Computed values

crystal & symmetry & case & method & formation energy [eV/atom] \\
\hline
LaMnBiO & P4/nmm & - & HSE06 & -1.85 \\
Cd1 Sb2 & P4₁2₁2 & - & r2SCAN+rVV10 & -0.02 \\
Sc1 Zr2 & Cmcm & - & r2SCAN & 0.04 \\
β-BiB₃O₆ & P2₁/c & no spin & r2SCAN & -2.19 \\
Al3 As1 S3 & Cm & - & r2SCAN & -1.04 \\
Ca2 Ga2 O5 & Pbcm & - & HSE06 & -2.46 \\
Cs2 Hf1 Li2 O4 & C2/m & - & HSE06 & -2.28 \\
CaMg2H6 & P-31m & - & HSE06 & -0.33 \\
Al4 O12 Si3 & C2/m & - & HSE06 & -2.92 \\
In2 Ir4 Nb3 Sb3 & P4̄3m & - & r2SCAN+rVV10 & -0.53 \\
Cu2 O11 Ta4 & C2/c & - & r2SCAN & -2.60 \\
As7 Li1 Na6 S14 Sc14 & R3̄ & - & r2SCAN+rVV10 & -1.85 \\